First-principles data

r2SCAN meta-GGA gives copper replacing silver (Cu_{Ag}) in Ba3MgAg2 (space group P4/mmm, no. 123) (1 in 8) a density of states N(E) averaged over approximately E_F ± 0.4 eV of 0.865 states/eV per atom.
GLLB-SC gives Hf3Zr3S2Se10 (space group Cm, no. 8) a reciprocal of the direction-averaged inverse hole effective mass of 0.326 m₀.
PET-MAD-S 1.6 (machine-learned potential) gives BaCuSnSb (space group Cmcm, no. 63) a lowest zone-center optical phonon frequency (negative if imaginary) of 51.57 cm⁻¹.
r2SCAN meta-GGA predicts that a (1 0 0) slab of In2GaTe2Se (space group I4mm, no. 107) (8.4 Å film) has an average nearest-neighbour interatomic distance of 2.741 Å, a film thickness (nucleus to nucleus) of 7.612 Å and a minimum interatomic distance of 2.426 Å.
DFT (PBEsol) predicts that bromine replacing tellurium (Br_{Te}) (site 4 of 4) in Zn2SeTe (space group P3m1, no. 156) (1 in 12) (remark: doubtful) has a substitution energy of 0.58 eV.
HSE12s gives Mn2Ni5Si (space group Pbam) a density of states N(E) averaged over approximately E_F ± 0.4 eV of 0.148 states/eV per atom, a spin polarisation near the Fermi level of 47.15 % and a highest spin moment of any atom of 4.084 μ_B.
HSE06 hybrid DFT gives Hf3ZrO8 (space group I-42m) a theoretical band gap of 6.15 eV.
r2SCAN meta-GGA predicts that Ag3BiSe4 (space group Pmn2_1, no. 31) has a density of states N(E) averaged over approximately E_F ± 0.4 eV of 0.511 states/eV per atom.
MS0 predicts that a (11-20) slab of HfTeH2 (space group R3m, no. 160) (10.6 Å film) has a surface formation energy of 0.59 J/m².
TM gives CaO2 (space group C2/c) (remark: doubtful: it includes the strain energy of another functional's geometry) a ΔE_f of -2.11 eV atom⁻¹. Experimentally, CaO2 (I4/mmm) has a formation enthalpy of -2.28 eV/atom (298 K).
PBEsol+DMFT gives MoSi2O6 (space group C2/c, no. 15) a max. long-lived d moment (PM state) of 0.191 μ_B and a max. instantaneous d moment of 1.609 μ_B.
DFT (PBEsol) gives ScInCrO6 (space group Fmm2, no. 42) a threshold energy for strong absorption (10 per micrometer) of 2.599 eV, a 589 nm reflectivity of 23.66 %, a refractive index at 589 nm of 2.894, a 589 nm extinction coefficient of 0.000, a refractive index at 193 nm of 2.092 and a 193 nm extinction coefficient of 1.199.